DFT results

Task: estimate the rSCAN result for a neutral ruthenium vacancy in rhombohedral Li4RuH6 (space group R-3c, no. 167) (relative to the pure elements, supercell of 44 atoms) (remark: doubtful: it includes the strain energy of another functional's geometry).
Answer: defect formation enthalpy ΔH_f 6.5 eV